Computed values

Calculations on YBi₁₅O₂₄ [Pm] with r2SCAN yield a theoretical band gap in the presence of spin-orbit coupling of 1.85 eV.
With HSE06, we obtain for a randomly mixed alloy of Ba₃V₀.₂Nb₁.₈O₈ [R-3m] a theoretical band gap in the presence of spin-orbit coupling of 5.68 eV.